Simulation summary

compound	symmetry	system	theory	remark	result
RbNa2SbO4	I-42m	-	DFT (PBEsol)	-	ΔH_f -1.64 eV/atom
SrYB2O6	R-3	-	MACE-MPA-0 (machine-learned potential)	-	average volume per atom 13.9 Å³/atom
orthorhombic GeSn3Te3Se	Amm2, orthorhombic	-	hybrid DFT (HSE06)	-	computed lowest direct band-gap energy E_dir 0.208 eV
tetragonal CuTaGe	P4/nmm, tetragonal	-	DFT (r2SCAN)	-	phonon-induced electrical resistivity parallel to the basal plane at 300 K 38.94 uOhm cm; phonon-limited resistivity along the c axis at 300 K 28.32 uOhm cm; e-ph coupling constant 0.329; electron mean free path at 300 K 12.92 nm
tetragonal InCsS2	I4/mcm, tetragonal	-	CAM-B3LYP	-	computed E_g 5.90 eV
rhombohedral VN2S6	R3, rhombohedral	-	r2SCAN+D3(BJ)	without LO-TO splitting	highest-frequency Γ mode without LO–TO splitting 772 cm^-1
ReFe2In	Fm-3m	on the lattice of MnFe2In	PBEsol+SOC	-	net spin moment 0.48 Bohr magnetons per atom
tetragonal CuNi2FeN	P4/mmm, tetragonal	-	MACE-MPA-0 (machine-learned potential)	-	highest zone-center phonon frequency of the computed cell 589.2 cm^-1